Computed values

HISS gives interstitial O near the interface of Al2O3 on Al0.25Ga0.75N(0001) (0.9 Å into the amorphous Al2O3 from interface 1, the Ga face, (0001), of Al0.25Ga0.75N against Al2O3, bonded to 3 Al at charge +1, bonded to 3 Al at charge -2, Fermi level at the VBM of Al0.25Ga0.75N, against O2 molecules) (remark: one site in one model; the defect moves or rebonds away from this site; its depth differs with its charge; not checked against measurements) an E_f (q = +1) of -0.21 eV.